Calculated properties

- SiO2 (No. 20), +2% equibiaxial strain in (001), other strain components zero: DFT-PBEsol calculated energy band gap 5.72 eV; vs measured: unstrained SiO2 (quartz, P3121): band gap = 9.0 eV (approximate)
- ordered SnS0.5Se0.5 (No. 123): DFT (LDA) softest optical mode frequency at q = 0 (negative if unstable) -57.89 cm^-1
- GeSb2Se4, sheet: DFT-HSE06 calculated energy band gap 0.30 eV
- WTaO4 (No. 113), uniaxial strain ε = +1.5% along [100]: DFT-PBEsol near-Fermi-level density of states (DOS, window half-width ≈ 0.4 eV) 0.376 states/eV per atom, strain energy per atom 1.330 meV per atom, applied uniaxial stress (σ > 0 for tension) 2.633 GPa